Simulation summary

ScGaAl2N4 in P2/m
functional: PET-OMat-S (machine-learned potential)
mixing energy relative to ScAlN2 and GaAlN2 in the R-3m structure: 12.71 meV per atom